## Ga3SbAs2 (P3m1), (11-20) surface, 10.4 Å film
DFT (LDA) results
electron affinity: 4.38 eV